Computed values

Compound	Symmetry	System	Theory	Remark	Substitution energy [eV]
Ga2Al4N3As3	P3m1	Si substitutional on As (next to 1 Al and 3 Ga), 1 in 9	r2SCAN+SOC	doubtful: it includes the strain energy of another functional's geometry	1.00
molybdenum phosphide (MoP2)	Cmc21	Se substitutional on Mo, 1 in 12	DFT-HSE06	-	4.98